{"compound": "tetragonal In3IrBa", "space_group": "I4mm", "method": "r2SCAN", "hyperbolic bandwidth [eV]": 0.00, "interband ε2 averaged over 800–2500 nm": 35}
{"compound": "tetragonal Rh2CaP2", "space_group": "I4/mmm", "method": "r2SCAN", "hyperbolic bandwidth [eV]": 0.00, "interband ε2 averaged over 800–2500 nm": 29}
{"compound": "orthorhombic Ga3Co5", "space_group": "Cmmm", "method": "r2SCAN", "hyperbolic bandwidth [eV]": 0.00, "interband ε2 averaged over 800–2500 nm": 31}
{"compound": "tetragonal Al3GaAu4Y2", "space_group": "P-4m2", "method": "r2SCAN", "hyperbolic bandwidth [eV]": 0.00, "interband ε2 averaged over 800–2500 nm": 29}
{"compound": "tetragonal RhLa3Se2", "space_group": "I4/mmm", "method": "r²SCAN+rVV10", "hyperbolic bandwidth [eV]": 0.07, "interband ε2 averaged over 800–2500 nm": 8.6}
{"compound": "rhombohedral Ga12Zn6Ba", "space_group": "R-3m", "method": "r2SCAN", "hyperbolic bandwidth [eV]": 0.00, "interband ε2 averaged over 800–2500 nm": 101}
{"compound": "YMg3Zn", "space_group": "P21/m", "method": "r2SCAN", "hyperbolic bandwidth [eV]": 0.00, "interband ε2 averaged over 800–2500 nm": 42}
{"compound": "orthorhombic Ga5InLa6", "space_group": "Immm", "method": "r2SCAN", "hyperbolic bandwidth [eV]": 0.00, "interband ε2 averaged over 800–2500 nm": 39}